{"formula": "orthorhombic FeNiB2", "sg": "Pmn2_1, no. 31", "case": "(100)-oriented surface, 4.6-Å-thick slab", "xc": "RPBE", "remark": "doubtful", "work function Φ [eV]": 4.92}
{"formula": "InGa2Al2As5", "sg": "Cm", "case": "(010) surface, 8.2 Å film", "xc": "LAK", "theoretical Eg [eV]": 1.61}